Simulation summary

tetragonal BaPtSnGe2 in I4mm, #107, neutral interstitial O, 25-atom cell by revTPSS -> density of states within about 0.4 eV of the Fermi level 0.352 states/eV per atom
K2OsBr6 in I4/m by GGA-PBEsol -> density of states within about 0.4 eV of the Fermi level 0.453 states/eV per atom, spin polarisation near the Fermi level -71.80 %, largest spin moment on one atom 1.263 μB
tetragonal MnPt7Si2 in I4/mmm, #139 by PET-OMat-S (machine-learned potential) (remark: not the ground state) -> formation energy -0.59 eV/atom
monoclinic MgZn3S2Se2 in Pm, #6 by GGA-PBEsol -> volume 21.6 Å³/atom
tetragonal NbVO5 in P4/nmm, #129 by GGA-PBEsol -> bulk modulus 95 GPa
trigonal La3In2Ge in P-3m1, #164 by PET-MAD-S 1.6 (machine-learned potential) -> formation energy -0.68 eV/atom
SrPbZn2O2S2 in P3m1 by HSE06 -> computed smallest direct gap 3.389 eV
tetragonal Y2Co4Si3P in P4mm, #99 by GGA-PBEsol -> density of states within about 0.4 eV of the Fermi level 0.642 states/eV per atom, largest spin moment on one atom 0.256 μB
CeCoGeH, (100) film, about 10 Å thick, with La for the outermost Ce by r²SCAN -> work function 3.07 eV
CrAu8 in I4/mmm by r²SCAN -> net magnetic moment 0.50 μB/atom
monoclinic MgZn7S5Te3 in Cm, #8, Bi-on-S substitution (site 4 of 5), 1 in 10 by LDA (remark: doubtful: the moment doesn't fit the electron count, so bands are partly filled on this k-mesh) -> net spin moment of the cell 0.772 μB, largest spin moment on one atom 0.348 μB
orthorhombic Cs2RbTaS2Se2 in Fmm2, #42 by LDA -> formation energy -1.36 eV/atom
Nb3AlC in Cmcm by SOGGA -> density of states within about 0.4 eV of the Fermi level 0.465 states/eV per atom
tetragonal VMo8 in I4/mmm, #139, (110) face, 13.2 Å film by r²SCAN -> work function 4.55 eV
orthorhombic Ni2Cu2Al2In in Amm2, #38 by r²SCAN -> mean distance from In to its 14 nearest neighbours 2.770 Å
cubic Ti8Mo4Ni3Rh in Pm-3m, #221 by r²SCAN -> volume 14.6 Å³/atom
triclinic Cu2C3S3 in P-1, #2, Ga-on-C substitution (site 1 of 3), 1 in 12 by PET-OMAD-S (machine-learned potential) -> substitution energy 1.00 eV
hexagonal TaVSi in P-62m, #189 by GGA-PBEsol -> density of states within about 0.4 eV of the Fermi level 0.931 states/eV per atom, spin polarisation near the Fermi level -2.95 %, largest spin moment on one atom 0.281 μB
Nb2Sn3S6Se4 in Cm by MS2 (remark: doubtful: it includes the strain energy of another functional's geometry) -> formation energy -0.60 eV/atom
Cs2In2As2S, (110) thin film, about 12 Å thick (on the ordered crystal's own axes), with Tl for the outermost Cs by HSE12 -> computed band gap 2.19 eV
monoclinic Mg2SiGeP2As2 in C2, #5 by PET-MAD-S 1.6 (machine-learned potential) -> formation energy -0.42 eV/atom
PbZnTe2, neutral Pb vacancy in a sheet, 36-atom cell, from the pure elements by optPBE-vdW (remark: doubtful: it includes the strain energy of another functional's geometry) -> formation energy 2.19 eV
orthorhombic Y3Ni2Si2 in Immm, #71 by HSE06 (remark: doubtful: it includes the strain energy of another functional's geometry) -> formation energy -0.75 eV/atom
rhombohedral Ni3Pb2S2 in R-3m, #166 by HSE06 -> computed gap between filled and empty levels 0.000 eV